Compound & Symmetry & Case & Theory & Remark & Result & experiment \\
\hline
scandium gallium aluminum nitride (Sc$_{3}$GaAl$_{2}$N$_{6}$) & Pm & - & DD-RSH-CAM+SOC & - & calculated largest energy gap near the Fermi level 2.467 eV; calculated occupied-unoccupied gap 2.467 eV & - \\
InAlB$_{2}$P$_{4}$ & Pmm2 & Al$_{P}^{0}$ center (site 2 of 3), 32-atom cell & optB88-vdW & - & calculated largest energy gap near the Fermi level 0.300 eV; calculated occupied-unoccupied gap 0.300 eV & - \\
silicon(IV) oxide (SiO$_{2}$) & P1 & Fe$_{Si}$ center (site 4 of 4), 1 in 8 & DSH & doubtful & calculated largest energy gap near the Fermi level 4.959 eV & undoped SiO2 (phase not stated): band gap = 9.2 eV \\
Al$_{6}$N$_{5}$As & R3 & Er$_{Al}$ center (site 2 of 4), 1 in 12 & DD-PBE0 & doubtful & calculated largest energy gap near the Fermi level 3.019 eV & - \\
LiCaSb & Pnma & neutral Ca interstitial, 24-atom cell & DFT-r2SCAN & - & calculated largest energy gap near the Fermi level 1.219 eV; calculated occupied-unoccupied gap 0.000 eV & - \\
Ga$_{2}$Al$_{2}$PAs$_{3}$ & Amm2 & In$_{Al}$ center (next to 2 As and 2 P), 1 in 8 & DFT-HSE06 & - & calculated largest energy gap near the Fermi level 1.917 eV; calculated occupied-unoccupied gap 1.917 eV & - \\
HfSn3S3Se5 & P3m1 & - & TM & - & calculated largest energy gap near the Fermi level 0.623 eV; calculated occupied-unoccupied gap 0.623 eV & - \\
hexagonal InGaO$_{3}$ & - & Hg$_{In}$ center, 1 in 8 & DFT-HSE06 & - & calculated largest energy gap near the Fermi level 1.743 eV; calculated occupied-unoccupied gap 0.000 eV; net magnetic moment of the simulation cell (spin only) 1 Bohr magnetons; highest spin moment of any atom 0.151 Bohr magnetons & undoped InGaO3 (β-Ga2O3 type, C2/m): band gap = 3.3 eV (approximate) \\
CrSeI & P2$_{1}$/m & Sb$_{Se}$ center, 1 in 8 & r2SCAN+SOC & - & calculated largest energy gap near the Fermi level 0.303 eV; calculated occupied-unoccupied gap 0.179 eV & - \\
As2Se3 & - & Si substituting for As (6-fold site) in a sheet, 12.5% Si & DFT-PBEsol & - & calculated largest energy gap near the Fermi level 0.675 eV; calculated occupied-unoccupied gap 0.000 eV & - \\
CaAl$_{2}$S$_{2}$Se$_{2}$ & Cccm & V$_{Ca}^{0}$ center, 56-atom cell & DFT-HSE06 & - & calculated largest energy gap near the Fermi level 3.914 eV; highest spin moment of any atom 0.103 Bohr magnetons & - \\
rhombohedral Bi2Te3 & R-3m & As substituting for Te (3-fold site), 1 in 21 & rev-vdW-DF2 & - & calculated largest energy gap near the Fermi level 0.369 eV; calculated occupied-unoccupied gap 0.000 eV & undoped Bi2Te3 (trigonal, R-3m): band gap = 0.13 eV \\
yttrium copper selenide (YCuSe$_{2}$) & P3m1 & V$_{Se}^{0}$ center (4-fold site), 36-atom cell & DD-RSH-CAM & - & calculated largest energy gap near the Fermi level 2.201 eV & - \\
anatase titanium(IV) oxide & I4$_{1}$/amd & - & DD-RSH-CAM & - & calculated largest energy gap near the Fermi level 4.743 eV; calculated occupied-unoccupied gap 4.743 eV & band gap = 3.2 eV (anatase, bulk value) \\
2H delafossite copper aluminum dioxide & - & Se$_{Al}$ center, 1 in 8 & r2SCAN+rVV10 & doubtful & calculated largest energy gap near the Fermi level 0.843 eV & - \\
InAl$_{2}$P$_{2}$As & P6$_{3}$mc & Ge$_{As}$ center, 1 in 8 & PBEsol+D3 & doubtful: the moment doesn't fit the electron count, so bands are partly filled on this k-mesh & calculated largest energy gap near the Fermi level 0.288 eV; calculated occupied-unoccupied gap 0.000 eV & - \\
francium selenide (Fr$_{2}$Se$_{3}$) & Cc & He$_{i}^{0}$ center, 30-atom cell & DFT-HSE06 & - & calculated largest energy gap near the Fermi level 1.733 eV; calculated occupied-unoccupied gap 1.733 eV & - \\
silver cadmium gallium sulfide (AgCd$_{2}$GaS$_{4}$) & Pmn2$_{1}$ & Co$_{Ga}$ center, 1 in 4 & DFT-HSE06 & - & calculated largest energy gap near the Fermi level 1.394 eV; calculated occupied-unoccupied gap 1.394 eV; net magnetic moment of the simulation cell (spin only) 4 Bohr magnetons; highest spin moment of any atom 2.804 Bohr magnetons & undoped AgCd2GaS4 (orthorhombic, Pmn21): optical gap = 2.15 eV (300 K) \\
La2Hf3O9 & I23 & Sc substituting for Hf, 1 in 6 & DFT-HSE06 & - & calculated largest energy gap near the Fermi level 3.253 eV; calculated occupied-unoccupied gap 0.583 eV; net magnetic moment of the simulation cell (spin only) 1 Bohr magnetons; highest spin moment of any atom 0.376 Bohr magnetons & - \\
SrLaAsS & R3m & - & DFT-PBEsol & - & calculated largest energy gap near the Fermi level 0.565 eV; calculated occupied-unoccupied gap 0.565 eV & - \\
MgCd$_{3}$SeTe$_{3}$ & Amm2 & V$_{Te}^{0}$ center (next to 3 Cd and 1 Mg), 32-atom cell & PBEsol+D3(BJ) & - & calculated largest energy gap near the Fermi level 1.028 eV; calculated occupied-unoccupied gap 1.028 eV & - \\
Ba3SrNb2O9 & P-3m1 & Si substituting for O (6-fold site), 1 in 18 & DFT-r2SCAN & doubtful: the moment doesn't fit the electron count, so bands are partly filled on this k-mesh & calculated largest energy gap near the Fermi level 0.651 eV; calculated occupied-unoccupied gap 0.000 eV & - \\
rubidium manganese oxide (RbMnO$_{2}$) & P$\bar{1}$ & V$_{O}^{0}$ center (site 6 of 6), 24-atom cell & LDA+U & not the ground state; doubtful: the run may have ended in a false, metastable or unconverged electronic or spin state & calculated largest energy gap near the Fermi level 0.500 eV; calculated occupied-unoccupied gap 0.486 eV & - \\
CsKCl2F2 & I4mm & - & DD-RSH-CAM & - & calculated largest energy gap near the Fermi level 7.616 eV; calculated occupied-unoccupied gap 7.616 eV & - \\